DFT results

At the r²SCAN level, Al_Si + H near the 4H-SiC/SiO2 interface (polar faces) (3.2 Å into the 4H-SiC from its (0001) silicon-face interface with SiO2 (interface 1)) (remark: one site in one model; not checked against measurements) shows a passivation reaction energy (negative if exothermic) exchanging atoms with H2 molecules (Fermi level at mid-gap of 4H-SiC) of 0.90 eV.
According to r²SCAN+rVV10, one Nb atom on free-standing monolayer 1T-SnS2 with two S vacancies, one in each face and as close as they can be (remark: not checked against measurements; a trap on the path costs more to leave) has a barrier to pass through the sheet from where it lands of 1.64 eV.
According to LAK on r²SCAN geometries, an O atom (bonded to 1 In and 3 Zn at 1.93 to 2.25 Å) in amorphous In-Zn-O with In:Zn = 1:3 (pristine, quenched model 7) (remark: such values missed their lab check; a learned potential made the glass) has a quadrupole coupling C_Q of ¹⁷O of 0.59 MHz.
At the PBEsol + non-self-consistent spin-orbit coupling on rescaled r²SCAN geometries level, a freestanding NW (wire axis ∥ [100], D = 0.79 nm) of rhodium silicide (RhSi) in Pnma, No. 62 (longitudinal transport at 300 K, one 20-atom Rh10Si10 unit per period) (remark: not checked against measurements; partly reconstructed from the ideal cut) shows a ballistic conductance (Fermi level shifted by -0.2 eV) of 1.65 G₀, a ballistic conductance (Fermi level shifted by -0.1 eV) of 1.55 G₀, a ballistic conductance (Fermi level shifted by +0.1 eV) of 1.63 G₀ and a ballistic conductance (Fermi level shifted by +0.2 eV) of 2.00 G₀.
According to r²SCAN, B on Al's site next to Hf on Al's site in wurtzite AlN in P63mc (charge +1) (remark: such values missed their lab check) has an initial-state N 1s binding-energy shift from the perfect crystal (one atom 1.0 Å from the defect's centre) of 0.99 eV, an initial-state N 1s binding-energy shift from the perfect crystal (one atom 2.2 Å from the defect's centre) of 0.90 eV, an initial-state N 1s binding-energy shift from the perfect crystal (one atom 2.3 Å from the defect's centre) of 0.78 eV, an initial-state N 1s binding-energy shift from the perfect crystal (one atom 2.6 Å from the defect's centre, the lower in value of 2 sorts there) of 0.76 eV, an initial-state N 1s binding-energy shift from the perfect crystal (one atom 2.6 Å from the defect's centre, the higher in value of 2 sorts there) of 0.90 eV and an initial-state N 1s binding-energy shift from the perfect crystal (one atom 3.0 Å from the defect's centre) of 0.76 eV.
According to rev-vdW-DF2, zinc-assisted abstraction MoOCl3* + Zn* → MoOCl2* + ZnCl* on Mo(110) precovered with 14.3 Zn per nm² (supercell area of 1.12 nm²) (remark: this method missed its lab check on clean surfaces' barriers; a lower minimum lies just before the saddle; the top lies below the separated reactants or products) has an activation barrier from the separately adsorbed reactants of -0.04 eV.
According to optB88-vdW on rev-vdW-DF2 geometries, an ordered monolayer of the phosphonic acid C12H11O3P (R-PO(OH)2 → RPO3H* + ½ H2, R = biphenyl-4-yl) on Ni(111) (clean surface) (2-molecule cell, 4.81 molecules/nm²) (remark: this kind of calculation missed its lab check; such changes were mostly too negative; noisy by about 0.05 eV) has a change in work function on coating of -1.56 eV.
According to PBEsol ΔSCF on r²SCAN+rVV10 geometries, a surface Si atom (bonded to H and 3 Si; 2.0 Å below the adsorbate-free surface's top heavy atom) beside intact adsorbed RuO4 on Si(110) slab with every first-layer Si singly terminated by H (at a coverage of 0.80/nm²) (remark: its lab check passed, but had no case like this; at best metastable, as a reacted form is lower; a bond of the surface opens) has a core-level Si 2p3/2 binding energy (from the vacuum level of the adsorbate-free surface, calibrated to one measured line) of 104.26 eV and a core-level Si 2p3/2 binding-energy shift (relative to the substrate's own line) of 0.23 eV.
At the HSE06 level, the Ca_Ga–Li_i center in beta-Ga2O3 (lowest-energy configuration for each charge state) (remark: the supercell may bias an open shell's anisotropy; not checked against measurements) shows a transition level above the valence band top at a hydrostatic volume change of -1.5% (+1/0) of 0.496 eV, a transition level above the valence band top at a hydrostatic volume change of +1.5% (+1/0) of 0.520 eV, a transition level above the valence band top at -2% biaxial strain in the (001) plane (+1/0) of 0.512 eV, a transition level above the valence band top at +2% biaxial strain in the (001) plane (+1/0) of 0.424 eV, a transition level above the valence band top at -1% strain under uniaxial stress along [100] (+1/0) of 0.501 eV and a transition level above the valence band top at +1% strain under uniaxial stress along [100] (+1/0) of 0.504 eV.
At the RPBE level, CuAl2 in I4/mcm (C16 structure, in shear on (110) along [001], other stresses relaxed) (remark: not checked against measurements; in r2SCAN an instability sets in before the peak) shows an engineering shear strain at the peak stress of 33.8 %.
At the DD-PBE0 on r²SCAN+rVV10 geometries level, (Y, Mo) co-doped rutile TiO2 with 2 Y and 1 Mo on Ti sites in 16 formula units (most favorable arrangement found, P1 symmetry, no external stress) (remark: not checked against measurements; the rutile cell is partly reconstructed; the rutile cell can't hold a distortion that may lower it) shows a theoretical band gap of 2.96 eV.
At the r²SCAN+rVV10 level, a free-standing (010) film of 6 cation layers cut from monoclinic (P21/c) ZrO2 (with 1 × (3 O replaced by 2 N) on each face per 27 Å² cell) (remark: not checked against measurements) shows a surface stress along the cell's 5.13 Å edge (positive if tensile) of -5.31 N/m, a surface stress perpendicular to the cell's 5.13 Å edge (positive if tensile) of -2.76 N/m and a magnitude of the shear surface stress along the cell's 5.13 Å edge of 2.83 N/m.
At the r²SCAN+rVV10 level, polar orthorhombic (Pca21) ZrO2 with Nd on 6.25% of the cation sites and compensating vacancies on 1.56% of the O sites (clamped to the polar phase's (001) plane at +2% biaxial strain, in its own lowest orientation, one quasi-random Zr30Nd2O63 cell) (remark: not checked against measurements) shows an energy relative to the polar Pca21 film of -13.7 meV per formula unit.
According to r²SCAN, an O atom (bonded to 3 In; 3.08 Å from the defect) at an O vacancy (charge 0; the missing O was bonded to 2 In and 2 Zn; nearest metals In at 1.6 Å, Zn at 1.9 Å, In at 2.2 Å, Zn at 2.7 Å and In at 3.8 Å) in amorphous In-Zn oxide (In:Zn = 5:1) (remark: not checked against measurements; a learned potential made the glass; it may ionize in a larger cell; with the core hole its sign may differ) has an initial-state O 1s binding-energy shift (relative to its element's mean in the defect-free film) of -0.24 eV and an initial-state O 1s binding-energy shift (relative to the same atom without the defect) of 0.25 eV.
At the rev-vdW-DF2 level, a bilayer of ZrSSe (S-Zr-Se from the bottom) on HfSe2 in AbC BaC stacking (sites lettered from the bottom, anions in capitals, strained to a common lattice) (remark: not checked against measurements) shows a valence band maximum relative to the vacuum above of -5.739 eV and a conduction band minimum relative to the vacuum above of -5.373 eV.
According to HSE06-D3(BJ)//r²SCAN+rVV10, the etch step (*GeH)(*Si)2SiH + HCl(g) → (*Si)2SiHCl + *GeH2 (HCl breaking the Si-Ge dimer bond) on Si0.5Ge0.5(100)(2×1) with two H per dimer (one on each atom) (Si site with initial bond lengths Si–H 1.49 Å, Si–Si 2.35 and 2.36 Å, Si–Ge 2.46 Å, cleavage of the 2.46 Å bond, 1.22 nm² surface cell) (remark: its k-points omit Γ, so the gap may be too wide; one random arrangement of the alloy) has a theoretical gap of the thin slab with its surface states (before the step) of 2.07 eV, a highest occupied level of the slab (before the step, relative to vacuum) of -5.26 eV, a lowest unoccupied level of the slab (before the step, relative to vacuum) of -3.19 eV, a theoretical gap of the thin slab with its surface states (after the step, with any gaseous product gone) of 2.12 eV, a highest occupied level of the slab (after the step, with any gaseous product gone, relative to vacuum) of -5.44 eV and a lowest unoccupied level of the slab (after the step, with any gaseous product gone, relative to vacuum) of -3.32 eV.